Calculated properties

According to GFN1-xTB (tight binding), ZrSi3CGe3 (P3m1) has a B_0 of 88 GPa.
At the SevenNet-l3i5 (machine-learned potential) level, Mg2SnO4 (magnesium orthostannate) (I-42d) shows a cell volume per atom of 13.8 Å^3/atom.